Task: estimate the LAK on r²SCAN geometries result for an O atom (bonded to 1 In, 2 Ga and 1 Zn; 2.40 Å from the defect) at an O vacancy holding one H (charge -1; as H on metal; the missing O was bonded to 2 Ga and 1 Zn; nearest metals Ga at 1.4 Å, Zn at 1.9 Å, Ga at 2.3 Å, Ga at 3.0 Å and Zn at 3.4 Å) in InGaZnO4 (amorphous) (remark: such values missed their lab check; a learned potential made the glass; it may ionize in a larger cell; metals trap two of the electrons, and in HSE06 such forms are almost never as stable as charge +1; the sign means little, as η is near 1).
Answer: quadrupole coupling C_Q of ¹⁷O 2.53 MHz

Task: estimate the harmonic transition-state theory on rev-vdW-DF2 result for the elementary step WO2Cl2* → WOCl2* + O* on tetragonal WSi2(112) (Si termination) with CH3 pre-adsorbed at 4.8 per nm² (supercell area of 1.24 nm²) (remark: this method missed its lab check on clean surfaces' barriers; the surface itself rearranges; the layer rearranges into a higher form than its reference, and a lower one may exist; the saddle has no imaginary mode on a rigid slab; may be too fast, as any rise to the separated fragments isn't counted).
Answer: log10 of the forward rate constant in s⁻¹ (200 °C) 10.2, log10 of the forward rate constant in s⁻¹ (300 °C) 10.5 and log10 of the forward rate constant in s⁻¹ (400 °C) 10.8